methylated amorphous SiO2 (a model of SiOCH), with 2.8 Si-CH3 and 1.4 OH per nm², tricarbonyl(cycloheptatriene)molybdenum adsorbed, 1.45 nm² cell / r²SCAN+rVV10 (remark: one patch of a glass that a learned potential made; the slab may have a lower form) / closest O···H contact, O of the molecule to H of the surface: 1.93 angstrom / Bader charge of the adsorbate: 0.02 e
aqueous reaction in which ethaneperoxoic acid oxidizes Ge(OH)3-H at its Ge–H bond, explicit solvation by 3 extra waters, 1 molar etchant, oxidation in more than one elementary step / ωB97M-V/SMD//B3LYP-D4 (remark: this method missed its lab check) / free energy of the pre-reaction complex with respect to the isolated reactants at 25 °C: 20.3 kJ mol⁻¹ / free energy of TS1 with respect to the isolated reactants at 25 °C (Ge–O formation with 2 H transfers): 64.7 kJ mol⁻¹ / Gibbs energy of the addition intermediate at 25 °C measured from the isolated reactants: 48.7 kJ mol⁻¹ / G(product complex) − G(separated reactants) at 25 °C: -362.9 kJ mol⁻¹
amorphous InGaZnO4 cooled from the melt at 3 K/ps, In atom (bonded to 5 O at 2.09 to 2.19 Å), quenched structure 8, no defects / LAK on r²SCAN geometries (remark: such values missed their lab check, which had only other elements; a learned potential made the glass; the sign means little, as η is near 1) / QCC C_Q for In-115: 157 MHz
amorphous phase of In-Ga-Zn-O with 2:1:3 cation stoichiometry, O atom (bonded to 2 In and 1 Zn; to 3 In and 1 Zn without the defect; 2.95 Å from the defect) at an O vacancy (charge +2; the missing O was bonded to 1 In and 2 Zn; nearest metals Zn at 2.2 Å, Zn at 2.3 Å, In at 2.4 Å, Zn at 3.1 Å and In at 3.1 Å) / HSE06 on r²SCAN geometries (remark: such values missed their lab check; a learned potential made the glass) / ¹⁷O quadrupolar coupling constant C_Q: 5.83 MHz
clean (100)-oriented TiN surface, MoOF4 adsorbed on a full inhibitor layer of aniline (bound by aniline → C6H6N* + ½ H2; 4.5 per nm²), less one molecule per cell,, 1.78 nm² of surface per supercell / transition-state theory on rev-vdW-DF2//r²SCAN+rVV10 (remark: not checked against measurements; with estimated vibrations) / Arrhenius E_des for intact molecular desorption at 400 °C: 2.68 eV / decadic logarithm of the molecular desorption rate constant in s⁻¹ at 250 °C: -7.5 / decadic logarithm of the molecular desorption rate constant in s⁻¹ at 400 °C: -1.7 / decadic logarithm of the molecular desorption rate constant in s⁻¹ at 550 °C: 1.9
clean CoSi2(111) surface with Si–Co–Si trilayer termination, surface Co atom (bonded to 7 Si, and to C of the adsorbate; 0.6 Å below the adsorbate-free surface's top heavy atom) beside intact adsorbed COS, adsorbate coverage of 0.91 per nm² / RPBE ΔSCF on r²SCAN+rVV10 geometries (remark: its lab check passed, but had no case like this; at best metastable, as a reacted form is lower) / binding energy offset of the cobalt 2p3/2 photoemission peak from the substrate's own peak: 0.32 eV
amorphous phase of In-Ga-Zn-O with 5:1:6 cation stoichiometry, In atom (bonded to 6 O; to 5 O without the defect; 2.95 Å from the defect) at an O vacancy (charge +2; the missing O was bonded to 3 In and 1 Zn; nearest metals In at 2.4 Å, In at 2.5 Å, Zn at 2.7 Å, In at 2.9 Å and Zn at 3.1 Å) / HSE06 on r²SCAN geometries (remark: such values missed their lab check, which had only other elements; a learned potential made the glass; the sign means little, as η is near 1) / QCC C_Q for In-115: 309 MHz
NiAl [Pm-3m], unsupported (110) film with a thickness of 1.21 nm, made, slab of 6 atomic layers, ordered Cl adlayer (8.6 atoms/nm²) on the top surface / PBEsol on rescaled r²SCAN geometries (remark: not checked against measurements; the adsorbed atoms are so close that they probably repel and overlap) / surface binding energy per adsorbed Cl atom with respect to ½ Cl2 (negative if favourable, not ZPE-corrected): -1.73 eV
potassium–cadmium neutral-atom pair in isolation, zero of energy at infinitely separated atoms, lowest electronic state obtained / scalar-relativistic MP2 (remark: not checked against measurements) / energy relative to the separated atoms at R = 0.7 Å: 559.5 eV / energy relative to the separated atoms at R = 0.8 Å: 335.1 eV / energy relative to the separated atoms at R = 0.9 Å: 210.3 eV / energy relative to the separated atoms at R = 1 Å: 137.8 eV / energy relative to the separated atoms at R = 1.1 Å: 93.05 eV / energy relative to the separated atoms at R = 1.2 Å: 63.93 eV
MoSi2 [I4/mmm], interstitial tantalum / optB86b-vdW on r²SCAN geometries (remark: not checked against measurements; may not be converged with the cell's size; it pushes an atom of Mo off its site) / heat of solution of Ta from bulk tantalum: 7.01 eV
NiSi(010) (Pnma, b < a and b < c) with 28.3 H atoms per nm² adsorbed on the clean surface, periodic surface cell, 1.13 nm² in area / r²SCAN+rVV10 (remark: a rebuilt layer, which a real surface needn't reach; the starting surface has a lower form) / back-bond scission count per cell: 14
Ni segregated to the coincidence interface between Mo(001) and TiN(001), 1 solute per 0.79 nm², 8:9 surface unit cell match, twist angle 45°, TiN strain -0.7% and -0.7% / r²SCAN (remark: not checked against measurements; an idealized interface, with no sites tried inside the TiN) / segregation energy at the preferred site with respect to the substitutional position in bulk Mo (negative = exothermic): -2.74 eV
water attack on cluster-modeled GaP (Ga(OH)2(H2O)-PH2) with Ga-P bond rupture in aqueous solution, microsolvated by 2 additional waters, hydrolysis in pure water / B3LYP-D4/C-PCM (remark: this method missed its lab check; the metal has fewer neighbors than in many solids, so may react far more easily than its film; the metal may hold too few waters; ωB97M-V's barriers on metals are below measured ones) / Gibbs free energy rise ΔG (25 °C, between the two barrier-defining points of ωB97M-V): 59.3 kJ mol⁻¹
bixbyite Y2O3, substitutional nickel on the yttrium site, ground-state structure at each charge state q / HSE06 (remark: not checked against measurements) / Ω_rel at q = 0: -13.2 Å³
perovskite SrTiO3 with 3 Ti replaced by Zr in a supercell of 8 formula units, single quasirandom supercell, lattice fixed at its zero-stress parameters, P1 symmetry, a ≤ b ≤ c in pseudocubic notation, single-domain state at 0 K / PBEsol (remark: the same calculation in r2SCAN+rVV10 missed its lab check; the cell is polar, so this may be a frozen ferroelectric's response; omits the quantum motion that keeps real SrTiO3 non-polar) / average static permittivity ⟨ε_s⟩: 68.9 / static relative permittivity along the a axis: 68.4 / static κ along the b axis: 68.9 / static permittivity parallel to the c axis: 69.5
AlI3 adsorbed on Al/Rh-terminated RhAl(110) precovered with 2.8 Me-amd per nm², 1.77 nm² cell, Me-amd: N,N'-dimethylacetamidinate / r²SCAN+rVV10//rev-vdW-DF2 (remark: the same calculation in rev-vdW-DF2 missed its lab check on clean surfaces; it may split as it lands; an adsorbed state may be short-lived; the clean surface's cell may differ in width) / change in adsorption energy relative to the clean surface (positive = weaker binding): 0.33 eV
Li2CuSn2 [I4_1/amd], at the r2SCAN equilibrium geometry / PBEsol / average Fermi velocity: 8.60 ×10⁵ m/s
aqueous-phase silicon–nitrogen bond hydrolysis assisted by H3PO4 in silicon nitride modeled as the SiF3-N(SiH3)2 cluster, 3 extra explicit H2O, [etchant] = 1 M, associative pathway / PBE0-D3(BJ)/SMD//B3LYP-D4 (remark: this method missed its lab check; the change with temperature is unreliable; a lower path may exist; ωB97M-V's Si-N barriers are far below those from measured etch rates) / log10 of the Eyring rate constant per bond (s⁻¹) at 80 °C and 1 M etchant: 5.3 / log10 of the Eyring rate constant per bond (s⁻¹) at 160 °C and 1 M etchant: 4.8
Ta [Im-3m], Sc on Ta's site / RPBE + defect scattering theory / dρ_0/dc (c → 0): 2.48 μΩ cm per at.%
an O vacancy near the interface of SiO2 on Si(110), 0.6 Å into the amorphous SiO2 from interface 2, at a site bonded to 2 Si / HSE06 (remark: one site in one model; this method missed its lab check) / A_iso(29Si) of the atom with the highest spin population, q = +1: -238.1 MHz
AsGaIn≡As• defect near the interface of Al2O3 on As-ended In0.5Ga0.5As(001), within In0.5Ga0.5As at 1.3 Å from interface 2, formed by Al2O3 and the lower In0.5Ga0.5As(001) surface terminated by arsenic / HSE06 (remark: one site in one model; the defect moves or rebonds away from this site) / net spin magnetic moment in charge state +1: 0.00 μ_B / closest-neighbor bond length of the As atom, to another As, charge state +1: 2.485 angstrom / IAO atomic charge of As for the defect in charge state +1: 0.09 e
baddeleyite-type HfO2, substitutional molybdenum on the hafnium site, -3 charge state, S = 1/2, symmetry close to C1 / HSE06 (remark: this charge is never the stable one) / total hafnium spin population: -0.12 electrons / total molybdenum spin population: 1.00 electrons / total oxygen spin population: 0.12 electrons
RuAl(111) surface [Pm-3m], Al atom 1.57 Å below the top atom on the Al termination, 15.5 Å thick (1×1) slab with opposite Ru and Al terminations, cut between layers 0.86 Å apart and relaxed / r²SCAN (remark: r2SCAN probably overstates the clean faces' magnetism) / outward displacement from the ideal bulk position: -0.02 angstrom / magnitude of the lateral shift from the unrelaxed bulk position: 0.00 angstrom / partial charge from Bader analysis: 1.95 e / shortest aluminum-ruthenium distance: 2.557 angstrom / on-site magnetic moment m: 0.00 μ_B
one Cu atom on free-standing monolayer h-BN with a four-atom hole (one B and its three neighbours) / RPBE on r²SCAN+rVV10 geometries (remark: the same calculation in r2SCAN+rVV10 missed its lab check) / binding energy at the most stable site, relative to the free atom (positive = bound): 0.95 eV / energy at the global minimum site vs. adatom on the pristine sheet: -1.07 eV
Rh [Fm-3m], substitutional V on the Rh site at the 1/2⟨110⟩ 60° dislocation, Burgers vector b = 1/2⟨110⟩, ξ = ⟨110⟩, glide on (111), linear defect density of 1 per 8.0 Å / PBEsol / V nearest-neighbour distance in bulk: 2.63 angstrom / q_Löwdin(V), bulk: 0.40 e
corundum (Al2O3), complex formed by substitutional carbon on the oxygen site and substitutional carbon on the oxygen site, charge +2, atom: C with 1 C at 1.25 Å and 2 Al at 2.06 to 2.19 Å, part of the defect / r²SCAN / QTAIM atomic charge of C in the ground state: -1.16 e
O-deficient, Mg-doped monoclinic HfO2 (P21/c), 3.12% of cation sites holding Mg and 1.56% of O sites empty for charge neutrality, 0 GPa, Hf31MgO63 quasirandom supercell, single configuration / r²SCAN (remark: not checked against measurements) / shortest pseudocubic lattice parameter: 5.118 angstrom / b_pc (a_pc ≤ b_pc ≤ c_pc): 5.173 angstrom / maximum pseudocubic lattice parameter: 5.292 angstrom
wurtzite Al0.75Sc0.25N with Hf on 2.08% of the cation sites and C on 2.08% of the anion sites, stress-free, one quasi-random Al35Sc12HfCN47 cell / LDA (remark: the same calculation in r2SCAN+rVV10 missed its lab check) / high-frequency relative permittivity ε_∞ perpendicular to c: 5.27 / high-frequency dielectric constant parallel to the c axis: 5.62
Ruddlesden–Popper (RP) compound Ba3Ti2O7, (001) film at 0% biaxial strain, space group Fmm2, the ideal Ruddlesden-Popper cell's axes a ≤ b / PBEsol (remark: not checked against measurements) / unit cell parameter a: 3.995 angstrom / lattice parameter b: 3.995 angstrom / c-axis lattice constant: 21.102 angstrom / formula unit volume V_fu: 168.36 Å³ / average bond angle at the anions bridging octahedra: 175.4 °
nickel–tungsten neutral-atom pair in isolation, zero of energy at infinitely separated atoms, lowest electronic state obtained / scalar-relativistic MP2 (remark: not checked against measurements) / energy relative to the separated atoms at R = 0.35 Å: 7394.2 eV / energy relative to the separated atoms at R = 0.8 Å: 395.7 eV
bixbyite In2O3 [Ia-3], substitutional osmium on the indium site, ground-state structure at each charge state q / HSE06 (remark: the supercell may bias an open shell's anisotropy; not checked against measurements) / lowest (most negative or least positive) strain derivative of the formation energy among defect orientations, (001) biaxial tension, charge state +1, Fermi level at the valence band maximum: 34 meV/% / (dE_f/dε_∥)_max over orientations, (001) biaxial strain, tension positive, q = +1, E_F = E_VBM: 69 meV/% / minimum ∂E_form/∂ε over orientations, uniaxial tension along [110] with lateral relaxation, charge state +1, Fermi level at E_v: 6 meV/% / maximum strain derivative of the defect formation energy over orientations, uniaxial tension along [110], charge state +1, Fermi level at the VBM: 25 meV/%
Si-Si bond scission by HF(aq) in Si(GeH3)(SiH3)(OH)-SiH3 (a molecular model of SiGe), 3 extra explicit H2O, [etchant] = 1 M, associative pathway / PBE0-D3(BJ)/SMD//B3LYP-D4 (remark: this method missed its lab check) / free energy of the pre-reaction complex with respect to the isolated reactants at 25 °C: 15.0 kJ mol⁻¹ / free energy of TS1 with respect to the isolated reactants at 25 °C (Si–F formation with 2 H transfers): 56.1 kJ mol⁻¹ / Gibbs energy of the addition intermediate at 25 °C measured from the isolated reactants: 49.8 kJ mol⁻¹ / Gibbs energy at 25 °C of the second activated complex (Si–Si bond scission and 2 hydrogen transfers) taking the separated reactants as zero: 94.7 kJ mol⁻¹ / G(product complex) − G(separated reactants) at 25 °C: -63.4 kJ mol⁻¹